Within r²SCAN with HSE06 band edges, Eu at the Y position (Eu_Y) in Y3ONS2 (space group #12) (site 4i at 0.2 0 0.67) is found to have an emission width at 300 K (hole capture at charge -1) of 0.39 eV.
Mg at the Ga position (Mg_Ga) in SrGaTaO5 (space group #15) was studied in r²SCAN with HSE06 band edges, where its emission width at 300 K (electron capture at charge 0) equals 0.76 eV.
A Ni interstitial defect (Ni_i) in monoclinic As2Se3 was studied in DD-RSH-CAM (remark: further charges may be stable), where its emission width at 300 K (hole capture at charge +1) equals 0.23 eV.
An Ac vacancy defect (v_Ac) in AcCl3 (space group #176) was studied in r²SCAN+rVV10 with HSE06 band edges (remark: further charges may be stable), where its emission width at 300 K (electron capture at charge -2) equals 0.73 eV.
Ho on Sb's site in GeSb4S7 (space group P21/m) (site 2e at 0.85 0.25 0.45) was studied in r²SCAN+rVV10 with HSE06 band edges (remark: further charges may be stable), where its emission width at 300 K (hole capture at charge -2) equals 0.35 eV.
Li at the Mg position (Li_Mg) in normal spinel Mg2TiO4 was studied in r²SCAN with HSE06 band edges (remark: further charges may be stable), where its emission width at 300 K (electron capture at charge 0) equals 0.70 eV.
Within HSE, an Al vacancy defect (v_Al) in ZnAl2O4 spinel (space group #227) is found to have an emission width at 300 K (electron capture at charge -2) of 0.73 eV.
Si at the Al position (Si_Al) in K3Al2As3 (space group #11) was studied in r²SCAN+rVV10 with HSE06 band edges, where its emission width at 300 K (hole capture at charge 0) equals 0.29 eV.
Within r²SCAN with HSE06 band edges, N at the S position (N_S) in PrHo3S6 (space group #11) (site 2e at 0.39 0.25 0.56) (remark: further charges may be stable) is found to have an emission width at 300 K (electron capture at charge 0) of 0.46 eV.
Within r²SCAN with HSE06 band edges, S at the N position (S_N) in B1 AlN is found to have an emission width at 300 K (hole capture at charge 0) of 0.53 eV.
Mg at the Y position (Mg_Y) in YVO4 (space group #63) was studied in r²SCAN with HSE06 band edges, where its emission width at 300 K (electron capture at charge 0) equals 0.74 eV.
Li at the Ca position (Li_Ca) in CaGa2O4 (space group #33) (site 4a at 0.18 0.49 0.05) was studied in r²SCAN with HSE06 band edges, where its emission width at 300 K (electron capture at charge 0) equals 0.75 eV.